We ran DFT (LDA) on cupric selenide (No. 216) and found that its electronic density of states near the Fermi level (within about 0.2 eV) is 0.795 states/eV per atom and its Fermi-surface average of vF is 5.367 10⁵ m/s. We ran GFN1-xTB (tight binding) on In2AlP2As (No. 156) and found that its bulk modulus B0 is 63 GPa. When VCuCl2F (No. 12) (at 1.5 GPa) is calculated with DFT-HSE06, the calculated electronic band gap is 2.98 eV. When ordered LuFe2Sn0.5Si1.5 (No. 28) is calculated with DFT-PBE, the largest single-site spin moment (m_max) is 1.930 μB. When Mo2S3Te (P3m1) is calculated with rev-vdW-DF2, the formation enthalpy is -0.79 eV/atom. When L12 Fe3Ga (No. 221) (no spin) is calculated with rSCAN, the electronic density of states near the Fermi level (within about 0.4 eV) is 2.227 states/eV per atom and the ΔE relative to the FM-initialized calculation is 1039 meV per Fe atom. When cubic BaZrO3 (Pm-3m) (-0.5% uniaxial strain along [111]) is calculated with DFT-PBE, the lowest ω_opt(Γ) (< 0 if imaginary) is 97.61 cm^-1 and the ⟨ε∞⟩ is 4.877. Measurements on unstrained BaZrO3 (Pm-3m) find an electronic permittivity of 4. We ran AM05 on PbSi4C5 (I-4) (remark: doubtful: it includes the strain energy of another functional's geometry) and found that its formation enthalpy is 0.14 eV/atom. We ran DFT-PBEsol on the titanium zirconium silicide Ti2ZrSi2 (No. 139) and found that its volumetric mass density is 4.956 g/cm3, its mean nearest-neighbour distance is 2.521 Å, its cell length a is 3.760 Å, its c-axis length is 11.52 Å and its mean distance between the titanium site and the 4 closest atoms is 2.556 Å. We ran DFT-PBEsol on Ta2NbN3 (P3m1) and found that its formation enthalpy is -0.92 eV/atom. We ran SevenNet-l3i5 (machine-learned potential) on Heusler VMn2Al and found that its lowest ω_opt(Γ) (< 0 if imaginary) is 122.3 cm^-1. We ran GFN1-xTB (tight binding) on ordered Sn0.25Si0.75 (No. 63) and found that its V/N is 24.2 Å³/atom.